DFT results

PET-OMat-S (machine-learned potential) predicts that Br2ClK3 (P-6m2, No. 187) (same cell size and shape as Tl3ClBr2) (remark: without LO-TO splitting) has a top optical phonon of 159 cm⁻¹. MACE-MPA-0+D3(BJ) (machine-learned potential) gives ordered Sc0.6In0.4N (R-3m, No. 166) (biaxially strained by -1.5% in the (0001) plane) (remark: without LO-TO splitting) a top optical phonon of 586 cm⁻¹. MACE-MPA-0 (machine-learned potential) gives ordered Mg0.5Hg0.25Zn0.25O (P4mm, No. 99) (remark: without LO-TO splitting) a top optical phonon of 524 cm⁻¹. SevenNet-0 (machine-learned potential) gives Al2BrP (P4/mmm, No. 123) (remark: without LO-TO splitting) a top optical phonon of 134 cm⁻¹. PBE+D3(BJ) gives ordered Zn0.5Hg0.5Se0.5Te0.5 (R3m, No. 160) (remark: without LO-TO splitting) a top optical phonon of 194 cm⁻¹. PET-MAD-S 1.6 (machine-learned potential) predicts that Hf2MoN3 (P-3m1, No. 164) (remark: without LO-TO splitting) has a top optical phonon of 584 cm⁻¹. DFT-r2SCAN predicts that ordered CuIn0.5Ga0.5O2 (P-3m1, No. 164) (remark: without LO-TO splitting) has a top optical phonon of 740 cm⁻¹. DFT-PBE predicts that AgC2ZnZr (I-4m2, No. 119) (under 3 GPa pressure) (remark: without LO-TO splitting) has a top optical phonon of 636 cm⁻¹.